DFT results

[r2SCAN+rVV10] a-SiCN:H with 39 at.% H (modeled as Si36N22C28H54), one HCl molecule, saddle-point configuration at the limiting constriction of one cell, centered 0.98 Å from the nearest atom of the unperturbed glass matrix, minimum contact distance 2.05 Å (H to H) (remark: the glass is a bond-switching model; for the intact gas, which may also react with the glass; the gas reacts beyond the saddle): harmonic vibrational frequency of the guest's highest mode with the glass atoms frozen = 2870 1/cm, 2nd highest harmonic eigenfrequency of the guest with the glass immobilised = 350 1/cm, harmonic vibrational frequency of the guest's 3rd highest mode with the glass atoms frozen = 250 1/cm, ω_harm of the guest (4th highest mode, fixed host) = 170 1/cm, ω_harm of the guest (5th highest mode, fixed host) = 150 1/cm